Simulation summary

At the r2SCAN+U level, orthorhombic Mn1 Na2 O6 Si2 (space group Pnnm, no. 58) shows a hole eff. mass (a direction) of 10 m_e and a c-axis hole mass m<sub>h</sub>,c of 14 m_e.

At the r²SCAN level, monoclinic Ge4 Mg7 Sr3 (space group C2/m, no. 12) shows a R at λ = 450 nm of 53 %, a R at λ = 550 nm of 51 %, a R at λ = 633 nm of 50 % and a R at λ = 650 nm of 50 %.

According to r2SCAN+rVV10, rhombohedral Cl6 Cs1 La1 Na2 (space group R3, no. 146) has a formation enthalpy of -2.43 eV/atom.

At the r²SCAN level, rhombohedral Ag2 La3 Zn7 (space group R-3m, no. 166) shows an absorption cross section per particle volume (C<sub>abs</sub>/V) for a small sphere immersed in water, 400 to 700 nm of 20 μm²/μm³ and an absorption cross section per particle volume (C<sub>abs</sub>/V) for a small sphere immersed in water, 700 to 1350 nm of 4.1 μm²/μm³.

At the r2SCAN+rVV10 level, orthorhombic Cs1 Eu1 Mg1 Se3 (space group Cmcm, no. 63) shows a V<sub>zz</sub>(Cs) of 3.82 ×10²¹ V/m², an EFG asymmetry (Cs) of 0.16, an absolute value of the nuclear quadrupole coupling constant of cesium of 0.317 MHz, a highest-frequency Cs NQR line of 0.068 MHz, a V<sub>zz</sub>(Mg) of -1.04 ×10²¹ V/m² and an EFG asymmetry (Mg) of 0.58.

According to r²SCAN, orthorhombic Cu1 Zn3 (space group Cmcm, no. 63) has a free-carrier plasma energy without interband screening of 9.01 eV, a minimum unscreened plasma energy over polarizations of 8.96 eV, a ħω of the lowest plasmon of 12.30 eV, a solar-weighted absorptance of an optically thick sample of 25 %, a visible light transmittance of a 10 nm film of 16 % and a hyperbolic bandwidth of 0.00 eV.

At the r²SCAN level, the 193Ir Mössbauer resonance in monoclinic Ge2 Ir1 Rh1 V2 (space group Pm, no. 6) shows a mean isomer shift δ with respect to metallic iridium of 1.48 mm/s.

At the r²SCAN level, hexagonal P1 Sb2 Sc6 (space group P-62m, no. 189) shows an absorption cross section per particle volume (C<sub>abs</sub>/V) for a small sphere immersed in water, 400 to 700 nm of 17 μm²/μm³ and an absorption cross section per particle volume (C<sub>abs</sub>/V) for a small sphere immersed in water, 700 to 1350 nm of 5.8 μm²/μm³.